First-principles data

harmonic phonons (r2SCAN, with PBEsol+U's Born charges) predicts that B₂GeNiO₆ in R-3 has a minimum optical phonon frequency at q = 0 (r2SCAN, imaginary given as negative) of 238 cm^-1, a r2SCAN wavenumber of the highest optical mode at Γ excluding the non-analytical term of 1253 cm^-1, a lowest wavenumber of the cell-doubling phonons calculated with r2SCAN (negative if imaginary) of 120 cm^-1, a r2SCAN most negative phonon frequency (0 if no imaginary modes) of 0 cm^-1, a highest lattice vibrational frequency from the r2SCAN meta-GGA of 1406 cm^-1 and a mean vibrational frequency from the r²SCAN functional of 570 cm^-1.